Computed values

Q: What does r²SCAN give for nickel germanide (P2$_{1}$3) (using the NiSi cell parameters)?
A: The average DOS within approximately ±0.2 eV of the Fermi level is 0.319 states/eV per atom.